vdW-DF predicts that La4RuAu [Cmmm, no. 65] has an E_form of -0.35 eV atom⁻¹.
r2SCAN+rVV10 predicts that Mg3MoW2Rh6 [Cmmm, no. 65] (remark: doubtful: it includes the strain energy of another functional's geometry) has an E_form of -0.32 eV atom⁻¹.
TPSS predicts that Al3B2As5 [Imm2, no. 44] (remark: doubtful: it includes the strain energy of another functional's geometry) has an E_form of -0.14 eV atom⁻¹.
HSE06 predicts that La2Ga3Ge [Pmm2, no. 25] has an E_form of -0.86 eV atom⁻¹.